Calculated properties

With rev-vdW-DF2//r²SCAN+rVV10, we obtain for the reaction O-H* + SiH3Cl → O-SiH2Cl* + H2 on methylated amorphous SiO2 with 2.8 Si-CH3/nm² and 1.4 OH/nm² (model of SiOCH) (1.45 nm² supercell) (remark: r2SCAN+rVV10 missed its lab check on barriers; one patch of a glass that a learned potential made; the slab may have a lower form) an activation barrier from the adsorbed state of 1.52 eV and a ΔE‡ relative to the separated reactants of 1.10 eV.

With r²SCAN+rVV10, we obtain for the etch step H2O2(g) → H2O (near the surface, with no covalent bond to it) + O (on a further Si and a further Si), with the surface's Si-Si parted (the first reaction of H2O2 near the Si-Ge back bond of (*Ge)2(*GeH)SiH; Ge in place of three of the site's Si neighbours) on Si(100)-(2×1) passivated with one H per dimer atom (two per dimer) (1.18 nm² surface cell) (remark: this method missed its lab check on barriers; another bond may react more easily) an activation energy from the adsorbed state of 0.73 eV, a saddle-point energy relative to the separated reactants of 0.43 eV, a reverse activation energy of 5.35 eV and an overall barrier (largest rise from any state to a later one) of 0.73 eV.

With rev-vdW-DF2//r²SCAN+rVV10, we obtain for the reaction AsH3(g) → AsH2* + H* (dissociative adsorption) at the two atoms of one dimer (bare Ge and bare Ge) on clean Si(001)-(2×1) with its surface layer replaced by Ge (2.36 nm² surface cell) (remark: r2SCAN+rVV10 missed its lab check on barriers) an activation energy from the adsorbed state of 0.74 eV, a ΔETS with reactants at infinite separation as reference of 0.06 eV and a reverse activation energy of 1.55 eV.

With r²SCAN+rVV10, we obtain for the reaction N-H* + MoO2(acac)2 → N-MoO2(acac)* + Hacac (MoO2(acac)2 = bis(acetylacetonato)dioxomolybdenum) on a-Si3N4 with 4.3 NH2/nm² and 4.3 NH/nm² (2.33 nm² supercell) (remark: this method missed its lab check on barriers; a lower path may exist; its edge-sharing tetrahedra may be unusually reactive; one patch of a glass that a learned potential made; the slab has a lower form) an activation barrier from the adsorbed state of 0.72 eV and a ΔE‡ relative to the separated reactants of -0.49 eV.